Calculated properties

DFT (LDA) run on rhombohedral ScZn2SbO6 (space group R3) finished: reciprocal of the direction-averaged inverse hole effective mass = 3.667 m0
DFT (r2SCAN) run on tetragonal CuLa2N2 (space group I4/mmm) finished: ρ0λ along c = 23.84 10⁻¹⁶ Ω m²
DD-RSH-CAM run on orthorhombic Sc5AlN6 (space group Pmmm) finished: computed direct band gap = 1.401 eV
DFT (PBEsol) run on Sc3ZnIn2 (space group P4/mmm) finished: mean atomic volume = 20.4 A^3/atom